Computed values

At the ωB97M-V/SMD//B3LYP-D4 with no outer waters level, the aqueous [IrCl₄(H₂O)₂]⁻ ion (singlet with an octahedral ligand arrangement) shows an intrinsic atomic orbital charge on Ir of 1.00 e, a mean intrinsic atomic orbital charge per Cl ligand of -0.59 e, a mean intrinsic atomic orbital charge per water ligand of 0.18 e and an intrinsic atomic orbital charge on the most positive H of 0.436 e.

According to ωB97M-V/SMD//B3LYP-D4 with no outer waters, aqueous-phase [Ir(NH$_3$)$_3$(H$_2$O)$_3$]3+ (singlet octahedral complex) has an intrinsic atomic orbital charge on Ir of 1.24 e, a mean intrinsic atomic orbital charge per ammonia ligand of 0.37 e, a mean intrinsic atomic orbital charge per water ligand of 0.22 e and an intrinsic atomic orbital charge on the most positive H of 0.450 e.

According to ωB97M-V/SMD//B3LYP-D4 with no outer waters, [Ir(NH$_3$)$_4$(H$_2$O)$_2$]⁴⁺(aq) (octahedral structure, 2S + 1 = 2) has an intrinsic atomic orbital charge on Ir of 1.64 e, a mean intrinsic atomic orbital charge per ammonia ligand of 0.42 e, a mean intrinsic atomic orbital charge per water ligand of 0.34 e, an intrinsic atomic orbital charge on the most positive H of 0.480 e and a spin population on Ir of 0.86.

According to ωB97M-V/SMD//B3LYP-D4 with no outer waters, the uncharged aqueous species [Ir(OH)$_4$(H$_2$O)$_2$] (octahedral structure, 2S + 1 = 2) has an intrinsic atomic orbital charge on Ir of 1.67 e, a mean intrinsic atomic orbital charge per hydroxide ligand of -0.52 e, a mean intrinsic atomic orbital charge per water ligand of 0.19 e, an intrinsic atomic orbital charge on the most positive H of 0.445 e and a spin population on Ir of 0.72.